First-principles data

[PBEsol on HSE06 geometries] hexagonal La2O3 [P-3m1], vacancy of La next to a vacancy of O, charge -2, spin 1/2, on the O site with 4 La at a mean 2.39 Å, about Cs symmetry: combined contribution of all lanthanum atoms to the net spin magnetisation = 0.69 electrons, combined contribution of all oxygen atoms to the net spin magnetisation = 0.31 electrons